DFT results

crystal & symmetry & system & theory & remark & result & observed \\
\hline
cubic scandium sesquioxide & Ia$\bar{3}$, #206 & $\mathrm{As_{i}}$ & hybrid DFT (HSE06) & a lower state may be missing; the host's gap may be too narrow; this method missed its lab check & (3+/+) CTL above the VBM 2.84 eV; (3+/+) CTL below the CBM 2.87 eV & - \\
O interstitial in 3:1:1 (In:Ga:Zn) amorphous In-Ga-Zn oxide & - & site giving a peroxo group in the 0 state, bound through one O to two In at 2.11 and 2.11 Å and through the other to Zn at 2.06 Å and In at 2.15 Å & HSE06 (relaxed in HSE06) & a learned potential made the glass; not checked against measurements, and a related check on crystals missed; one site in one model & (0/2-) CTL above the VBM 1.49 eV & - \\
alpha-quartz SiO2 & P3221 & interstitial Li, net spin 0 μB at charge +1 and 1 μB at charge 0 & hybrid DFT (HSE06) & one charge is never the lowest (negative U) & (+/0) CTL above the VBM 7.45 eV; (+/0) CTL below the CBM 0.38 eV & - \\
Sb_Ga point defect in suspended monolayer GaSe & - & - & rev-vdW-DF2 & such values missed their lab check & (2+/+) CTL above the VBM -0.16 eV; (2+/+) CTL below the CBM 2.02 eV; (+2/+1) charge transition level relative to the vacuum level -6.18 eV; (+/0) CTL above the VBM 0.43 eV; (+/0) CTL below the CBM 1.44 eV; (+1/0) charge transition level relative to the vacuum level -5.59 eV & - \\
monoclinic HfO2 & P21/c & Ta on Hf's site, net spin 1 μB at charge 0 and 2 μB at charge -1 & HISS & this method missed its lab check & (0/-) CTL above the VBM 5.85 eV; (0/-) CTL below the CBM 0.73 eV & - \\
aluminium antimonide & - & $\mathrm{P_{i}}$ & hybrid DFT (HSE06) & a lower state may be missing; spin-orbit coupling matters here, and is left out; this method missed its lab check & (+/-) CTL above the VBM 0.68 eV; (+/-) CTL below the CBM 1.08 eV & - \\
MgO & Fm-3m & vacancy of Mg, in its lowest form at each charge & HSEsol & not checked against measurements & (-/2-) CTL above the VBM 1.01 eV; shift per unit pressure of the (-1/-2) defect level measured from the valence band edge, E$_{T}$ − E$_{V}$ 12 meV/GPa; rate of change with pressure of E$_{C}$ − E$_{T}$ for the (-1/-2) level 52 meV/GPa & - \\
gallium mononitride & - & $\mathrm{Ru_{i}}$, net magnetization 1 μB (q = +1), 0 μB (q = 0), metastable geometry for q = +1 & DFT (r2SCAN) & one charge is never the lowest (negative U); the spin is unsure; this method missed its lab check & (+/0) CTL above the VBM 1.81 eV; (+/0) CTL below the CBM 0.56 eV & - \\
an extra Cu atom in amorphous La2O3 & - & mean over cells' lowest sites & PBEsol on r2SCAN geometries & not checked against measurements; a learned potential made the glass & (2+/+) CTL above the VBM 0.23 eV & - \\
Ti adsorbed on free-standing single-layer InSe & - & - & hybrid DFT (HSE06) & a charge is only barely stable; such values missed their lab check & (0/-) CTL above the VBM 2.23 eV; (0/-) CTL below the CBM 0.04 eV; (0/-1) charge transition level relative to the vacuum level -4.20 eV & - \\
O on N's site in free-standing monolayer h-BN & - & - & rev-vdW-DF2 & such values missed their lab check & (+/0) CTL above the VBM 3.11 eV; (+1/0) charge transition level relative to the vacuum level -2.86 eV & - \\
an adatom of H on the Se face on free-standing monolayer MoSSe (Janus 2H) & - & - & rev-vdW-DF2 & the same atoms are lower as another defect; such values missed their lab check & (+/0) CTL above the VBM 0.64 eV; (+/0) CTL below the CBM 0.97 eV; (+1/0) charge transition level relative to the vacuum level -5.22 eV; (0/-) CTL above the VBM 1.34 eV; (0/-) CTL below the CBM 0.27 eV; (0/-1) charge transition level relative to the vacuum level -4.52 eV & - \\
an extra Mo atom in amorphous HfSiO4 & - & mean over cells' lowest sites & DD-PBE0 on r2SCAN geometries & not checked against measurements; a learned potential made the glass & (4+/3+) CTL above the VBM 2.30 eV; (3+/2+) CTL above the VBM 3.67 eV; (2+/+) CTL above the VBM 4.94 eV & - \\
elemental silicon & - & ($\mathrm{v_{Si}}$ + $\mathrm{v_{Si}}$) complex, ground-state configuration in each charge state & DFT (r2SCAN) & the spin is unsure & (0/-) CTL above the VBM 0.49 eV; shift per unit pressure of the (0/-1) defect level measured from the valence band edge, E$_{T}$ − E$_{V}$ 7 meV/GPa; rate of change with pressure of E$_{C}$ − E$_{T}$ for the (0/-1) level -25 meV/GPa & - \\
ZrO2 & Pca21 & In on Zr's site & hybrid DFT (HSE06) & the host's gap may be too narrow; not checked against measurements & (+/-) CTL above the VBM 0.94 eV; (+/-) CTL below the CBM 4.59 eV & - \\
α-Al2O3 & R-3c & N on O's site next to interstitial Cu, in its lowest form at each charge & DFT (r2SCAN) & not checked against measurements & (+/0) CTL above the VBM 3.17 eV; shift per unit pressure of the (+1/0) defect level measured from the valence band edge, E$_{T}$ − E$_{V}$ 4 meV/GPa; rate of change with pressure of E$_{C}$ − E$_{T}$ for the (+1/0) level 46 meV/GPa & - \\
HfZrO4 & Pc & Co on Hf's site, an ordered alloy, in its lowest form at each charge & DFT (r2SCAN) & not checked against measurements & (-/2-) CTL above the VBM 1.61 eV; shift per unit pressure of the (-1/-2) defect level measured from the valence band edge, E$_{T}$ − E$_{V}$ 19 meV/GPa; rate of change with pressure of E$_{C}$ − E$_{T}$ for the (-1/-2) level -6 meV/GPa & - \\
Pt_Se point defect in suspended monolayer 2H-WSe$_{2}$ & - & - & r2SCAN+rVV10 & such values missed their lab check & (0/-) CTL above the VBM 1.79 eV; (0/-) CTL below the CBM -0.09 eV; (0/-1) charge transition level relative to the vacuum level -3.56 eV & - \\
alpha-aluminium trifluoride & R$\bar{3}$c, #167 & $\mathrm{Ti_{i}}$ & hybrid DFT (HSE06) & a lower state may be missing; less sure for a partly filled d or f shell; the host's gap may be too narrow; this method missed its lab check & (0/-) CTL above the VBM 9.06 eV; (0/-) CTL below the CBM 1.47 eV; (-/2-) CTL above the VBM 10.00 eV; (-/2-) CTL below the CBM 0.54 eV & - \\
ScAl7N8 & Cm & Zn on Sc's site, an ordered alloy & DD-RSH-CAM & this method missed its lab check & (0/-) CTL above the VBM 1.66 eV; (0/-) CTL below the CBM 4.35 eV & - \\
2H-molybdenum(IV) selenide & - & $\mathrm{As_{Mo}}$ & G₀W₀@r2SCAN + r2SCAN+rVV10 relaxation energies & not converged with the cell's size; a charge may not be stable; not checked against measurements & (+/0) CTL above the VBM 0.03 eV & - \\
romarchite (tin(II) oxide) & - & $\mathrm{Ga_{Sn}}$ & HSE06 + a hydrogenic model with r2SCAN's band mass & an unsure finite-size correction; this method missed its lab check & (0/-) CTL above the VBM 0.11 eV; (0/-) CTL below the CBM 0.23 eV & - \\
Si2ON2 & Cmc21 & P on O's site & G₀W₀@r2SCAN + r2SCAN relaxation energies & an unsure finite-size correction; the host's gap may be too narrow; not converged with the cell's size; not checked against measurements & (2+/+) CTL above the VBM 0.65 eV & - \\
one extra Sb atom in 7% F fluorosilicate glass (SiOF) & - & lowest-energy site per supercell, averaged over supercells & DFT (r2SCAN) & not checked against measurements; the glass is a bond-switching model & (3+/2+) CTL above the VBM 0.33 eV; (2+/+) CTL above the VBM 1.36 eV; (+/0) CTL above the VBM 2.83 eV; (0/-) CTL above the VBM 5.48 eV & - \\
gallium(III) antimonide & - & $\mathrm{Zn_{Ga}}$ & HSE06 + a hydrogenic model with r2SCAN's band mass & an unsure finite-size correction; spin-orbit coupling matters here, and is left out; not checked against measurements & (0/-) CTL above the VBM 0.02 eV; (0/-) CTL below the CBM 0.86 eV & GaSb (F-43m): defect level above the valence band 0.037 eV (for Zn, acceptor); GaSb (zincblende, F-43m): defect level above the valence band 0.037 eV (for Zn, acceptor, approximate) \\
an adatom of Sc on free-standing monolayer 2H-WS2 & - & - & rev-vdW-DF2 & such values missed their lab check & (2+/+) CTL above the VBM -0.06 eV; (2+/+) CTL below the CBM 1.93 eV; (+2/+1) charge transition level relative to the vacuum level -5.99 eV; (+/0) CTL above the VBM 1.12 eV; (+/0) CTL below the CBM 0.74 eV; (+1/0) charge transition level relative to the vacuum level -4.81 eV & - \\
2H-MoS2 & P63/mmc & La on Mo's site & DD-RSH-CAM & not converged with the cell's size; less sure for a partly filled d or f shell; a charge may not be stable; this method missed its lab check & (2-/3-) CTL above the VBM 1.38 eV; (2-/3-) CTL below the CBM 0.08 eV & - \\
an extra Zn atom in amorphous sp²-bonded BN & - & mean over cells' lowest sites & PBEsol on r2SCAN geometries & not checked against measurements; the glass is a bond-switching model & (2+/0) CTL above the VBM 0.14 eV & - \\
GaAl$_{7}$N$_{8}$ & Cm, #8 & $\mathrm{Si_{Ga}}$, chemically ordered alloy & r2SCAN with HSE06 band edges + a hydrogenic model with r2SCAN's band mass & the host's gap may be too narrow; this method missed its lab check & (+/0) CTL above the VBM 5.17 eV; (+/0) CTL below the CBM 0.06 eV & - \\
interstitial O in amorphous In-Ga-Zn oxide (In:Ga:Zn = 4:1:1) & - & at a site where it rests at charge 0 as a peroxide ion, with O bonded to In at 2.32 Å, In at 2.35 Å, Zn at 2.49 Å, and O bonded to In at 2.24 Å, In at 2.27 Å, In at 2.62 Å & DFT (r2SCAN) & a learned potential made the glass; not checked against measurements, and a related check on crystals missed; one site in one model; includes a lasting rearrangement of the glass & (0/2-) CTL above the VBM 0.92 eV & - \\
zinc-blende InP & F-43m & Ca on In's site & r2SCAN+rVV10 with HSE06 band edges & may be too deep; only probably shallow; this method missed its lab check & (0/-) CTL above the VBM 0.09 eV; (0/-) CTL below the CBM 1.33 eV & - \\
4H-carborundum & - & $\mathrm{Gd_{C}}$, lattice site of multiplicity 2 and Wyckoff letter a, bonded to 4 Si, bond lengths averaging 1.89 Å & hybrid DFT (HSE06) & a charge may not be stable; an unsure finite-size correction; the host's gap may be too narrow; not checked against measurements; 4f levels left out & (5+/4+) CTL above the VBM 0.03 eV; (5+/4+) CTL below the CBM 3.11 eV & - \\